Computed values

Pa₂BaO₆ (Fm3̄m) | r²SCAN | mean atomic volume: 18.3 Å^3/atom
Ni₂Mg₄SiO₈ (I4/mmm) | r2SCAN+U | decomposition energy ΔEd (compound minus competing phases): 40 meV/atom
LiNi2FeO4 (P4/mmm) | r2SCAN+U | E_f: -1.53 eV per atom
HfBi₂O₄F₂ (I4/mmm) | HSE06 | theoretical Eg: 4.06 eV
Zn₃K₂CsAs₃ (P6₃/mcm) | r2SCAN+rVV10 | crystal density: 4.24 g/cc | decomposition energy ΔEd (compound minus competing phases): 22 meV/atom | cohesive energy Ec: 2.44 eV per atom
HgRbFr₂F₅ (Pmc2₁) | r²SCAN | E_f: -2.44 eV per atom
Ni₂BaAsP (P4/nmm) | r²SCAN | mean atomic volume: 19.2 Å^3/atom
Fe₁₁NaO₁₆ (P1) | r2SCAN+U | largest atom-resolved magnetic moment: 3.95 Bohr magnetons | μ0M: 0.00 T | energetic preference for ferromagnetism over the lowest-lying alternative ordering: -166 meV per magnetic atom
TiSr₂GeN₄ (P4mm) | HSE06 | theoretical min. direct gap: 1.59 eV | crystal density: 5.16 g/cc | decomposition energy ΔEd (compound minus competing phases): 153 meV/atom
VTl₆I₈ (I4/mmm), double counting: following, kelvin: 600 | PBEsol+DMFT at 600 K, paramagnetic | DMFT band gap in the paramagnetic phase: 1.6 eV | largest screened local moment along one axis from paramagnetic DMFT: 3.0 Bohr magnetons | maximum instantaneous local moment along a single axis (DMFT): 3.07 Bohr magnetons
FeCoSiO₄ (Cmc2₁) | r2SCAN+U | E_f: -2.09 eV per atom
Li₂RhO₃ (lithium rhodate(IV)) (C2/m) | r²SCAN | crystal density: 5.15 g/cc | decomposition energy ΔEd (compound minus competing phases): -11 meV/atom | cohesive energy Ec: 4.44 eV per atom | N(EF): 0.35 per eV per atom
TaMnBiO₆ (P3̄1c) | r2SCAN+U | mean atomic volume: 12.6 Å^3/atom
Zn₂Be₃Cu₅ (P4/mmm) | PET-MAD corrected by r2SCAN | volumetric latent heat ρL_f (with ρ of the cold crystal): 1.95 kJ/cm³
Pt₃Ba₂Na (R3̄m) | rev-vdW-DF2 | mean atomic volume: 22.5 Å^3/atom
ErAsTe (Pnma) | HSE06 (remark: 4f levels left out) | theoretical min. direct gap: 0.58 eV
BeNaAs (P4/nmm) | PBE | E_f: -0.39 eV per atom
RbBF₄ (rubidium tetrafluoroborate) (Pnma), compare: elements | RPBE | bandgap computed using the RPBE functional: 7.41 eV
ordered Li₃Sn₀.₅Si₀.₅ (R3̄m) | a learned potential, on a structure that the potential relaxed and DFT didn't | volume of the MLFF-optimized structure without DFT optimization: 15.86 Å^3/atom | MLIP formation energy (MLIP-relaxed structure, no DFT relaxation): -0.306 eV per atom | machine-learned force field energy above the hull of competing phases (MLFF-optimised geometry, not optimised by DFT): 49 meV/atom
NiSO4·H2O (C2/c) | r2SCAN+U | crystal density: 3.34 g/cc | decomposition energy ΔEd (compound minus competing phases): -41 meV/atom [observed: density 3.357 g/cm³ (monoclinic, 293 K, X-ray density, powder X-ray diffraction)]
TiCrO₃ (Cc) | r2SCAN+U+rVV10 | crystal density: 4.83 g/cc | decomposition energy ΔEd (compound minus competing phases): 22 meV/atom
YNaK₂F₆ (P2₁/c) | r²SCAN | shear modulus: 18.2 GPa | Young's modulus: 48 GPa
HgBaTl₂Se₄ (I222) | HSE06 | theoretical Eg: 1.82 eV
Hf3Co2RhSn3 (P-62m) | r²SCAN | magnetic moment per atom: 0.00 Bohr magnetons per atom